| crystal | case | method | remark | total net spin on nitrogen atoms [electrons] | total net spin on antimony atoms [electrons] | total net spin on silicon atoms [electrons] |
|---|---|---|---|---|---|---|
| beta-silicon nitride | Sb dopant on a N site (SbN), net charge +1, electron spin 1/2, host N site with 3 bonds to Si averaging 1.74 Å, symmetry close to Cs | r²SCAN on HSE06 geometries | this charge is never the stable one | 0.44 | 0.35 | 0.21 |